{"formula": "Fr3HCl2", "sg": "P-3m1", "xc": "HSEsol", "effective mass of electrons [mₑ]": 0.42}
{"formula": "Sr2Sc2O5", "sg": "P4/mmm", "xc": "HSE", "effective mass of electrons [mₑ]": 0.75}
{"formula": "In2AlPAs2", "sg": "Pm", "case": "-1% uniaxial strain parallel to [001]", "xc": "GGA-PBEsol", "effective mass of electrons [mₑ]": 0.04}
{"formula": "HfPt2S6", "sg": "P-31m", "xc": "LDA", "effective mass of electrons [mₑ]": 0.92}
{"formula": "Ba2ZnO3", "sg": "P-3m1", "xc": "LMBJ", "effective mass of electrons [mₑ]": 0.82}
{"formula": "C6H9N3S2", "sg": "P2_1", "case": "biaxially strained by -1.2% in the (001) plane", "xc": "r2SCAN-L", "effective mass of electrons [mₑ]": 2.89}
{"formula": "KIn2GaI4", "sg": "P2/m", "xc": "GAM", "remark": "doubtful", "effective mass of electrons [mₑ]": 0.36}
{"formula": "MgZnSeTe", "sg": "R3m", "xc": "HSE", "effective mass of electrons [mₑ]": 0.15}
{"formula": "C10H12O8", "sg": "P-1", "case": "at p = 4.5 GPa", "xc": "rVV10", "remark": "doubtful", "effective mass of electrons [mₑ]": 3.66}
{"formula": "bismuth telluride", "sg": "Fdd2", "xc": "GGA-PBEsol", "remark": "doubtful: the gap is so narrow that the bands may be inverted", "effective mass of electrons [mₑ]": 0.15, "expt.": "Bi2Te3 (tetradymite, R-3m): electron mass = 0.58 m_e (density-of-states)"}
{"formula": "GaAl4As2Sb3", "sg": "I-4m2", "case": "biaxially strained by -0.5% in the (001) plane", "xc": "r2SCAN+D4", "remark": "doubtful", "effective mass of electrons [mₑ]": 0.27}
{"formula": "Sr2LaTaO6", "sg": "R-3", "case": "in the Ca2LaTaO6 lattice", "xc": "GGA-PBEsol", "effective mass of electrons [mₑ]": 0.72}
{"formula": "C6H6BFO2", "sg": "P2_1/c", "case": "biaxially strained by -1% in the (010) plane", "xc": "rVV10", "effective mass of electrons [mₑ]": 2.69}
{"formula": "Ba2SrSn2O7", "sg": "I4/mmm", "case": "at p = 5 GPa", "xc": "r²SCAN", "effective mass of electrons [mₑ]": 0.38}
{"formula": "Sn2ZrSSe5", "sg": "P3m1", "xc": "HISS", "effective mass of electrons [mₑ]": 0.42}
{"formula": "C5H10N10O2", "sg": "P-1", "xc": "HSE06+D3(BJ)", "effective mass of electrons [mₑ]": 5.49}